Calculated properties

La2Cu2O5 (#63), (010)-oriented surface | r2SCAN+U+rVV10 | ionization energy 6.02 eV
Si4O7S2 (#15) | r2SCAN meta-GGA | density 2.25 g/cm³ | energy above competing phases 55 meV/atom | cohesive energy 5.89 eV/atom
Rb2NaRuBr6 (#12) | r2SCAN+rVV10 | density 4.17 g/cm³ | energy above competing phases 22 meV/atom | cohesive energy 3.16 eV/atom
Sr3Te2Br2 (#199) | r2SCAN+rVV10 | density 4.68 g/cm³ | energy above competing phases 90 meV/atom | cohesive energy 4.09 eV/atom
Dy2MgGeO6 (#14), (010)-oriented surface, against: GaAs | r2SCAN meta-GGA (remark: 4f levels left out) | semilocal ionisation energy 7.08 eV | semilocal electron affinity 1.37 eV
Ba3Ta4O12 (#123) | r2SCAN meta-GGA | formation energy -3.21 eV/atom
V2Te (#59) | r2SCAN meta-GGA | density 7.05 g/cm³ | energy above competing phases 289 meV/atom | cohesive energy 4.01 eV/atom | states at Fermi level 0.67 per eV per atom
Li2CeCl6 (P42/mnm) | r2SCAN meta-GGA | density 2.77 g/cm³ | energy above competing phases 4 meV/atom | cohesive energy 3.81 eV/atom
Al7TiTa16O48 (#42) | r2SCAN meta-GGA (remark: the magnetic order is undecided) | net magnetic moment 0.01 μB/atom
lithium indium telluride (#33), (011)-oriented surface | r2SCAN meta-GGA | surface energy 0.35 J/m2
Sr4BiSe2I (I4/mmm), (100) surface | r2SCAN meta-GGA | ionization energy 3.70 eV
Mg3B2N4 (I213) | HSE06 hybrid DFT | formation energy -0.89 eV/atom
Cs3SiB11H2 (#12) | r2SCAN+rVV10 | formation energy -0.17 eV/atom
Mn2C (#162) | r2SCAN meta-GGA | density 6.50 g/cm³ | energy above competing phases 37 meV/atom | cohesive energy 4.73 eV/atom | states at Fermi level 0.58 per eV per atom
Ti3B27O9N25 (#1) | r2SCAN meta-GGA | shear modulus 77 GPa | Young's modulus 189 GPa
Ba3Ge4S (#140) | r2SCAN meta-GGA | net magnetic moment 0.00 μB/atom
Pd4Ga3Sn (#4), (100)-oriented surface, slab: large | r2SCAN meta-GGA | adsorption energy of C by r2SCAN 4.21 eV | adsorption energy of CH3 by r2SCAN 0.81 eV | adsorption energy of C less that of CH3 by r2SCAN 3.40 eV
Mo2GaB2 (#127), (210)-oriented surface | r2SCAN meta-GGA | work function 4.69 eV
Ca7CuZn8O16 (#31) | DFT (PBEsol) | formation energy -2.04 eV/atom
NiMnGe2O6 (R-3) | r2SCAN+U | density 5.86 g/cm³ | energy above competing phases 15 meV/atom
NaPtGa2 (#166) | r2SCAN+rVV10 | shear modulus 25 GPa | Young's modulus 65 GPa
vanadyl arsenate (#85) | r2SCAN meta-GGA | formation energy -1.85 eV/atom
Pd6Zn2Si (#189) | r2SCAN meta-GGA | bulk modulus 163 GPa
CaRuGe3 (#223) | r2SCAN meta-GGA | net magnetic moment 0.00 μB/atom
cubic K2Sn2O3 | HSE06 hybrid DFT | formation energy -1.43 eV/atom
Cu3PSe2S2 (#42) | r2SCAN meta-GGA | shear modulus 33 GPa | Young's modulus 87 GPa
Cs2K2MgIn2As4 (#49) | r2SCAN meta-GGA | bulk modulus 18 GPa
LiTa3Os4 (#139) | r2SCAN meta-GGA | volume 15.2 Å³/atom
Al8As6S3 (Cmc21) | r2SCAN+rVV10 | shear modulus 36 GPa | Young's modulus 89 GPa
rock-salt strontium oxide (#225) | r2SCAN+rVV10 | net magnetic moment 0.00 μB/atom
TiNb3S6 (#193) | r2SCAN+rVV10 | volume 17.9 Å³/atom
Hf2Zr2TiC3N2 (#187) | r2SCAN meta-GGA | formation energy -1.34 eV/atom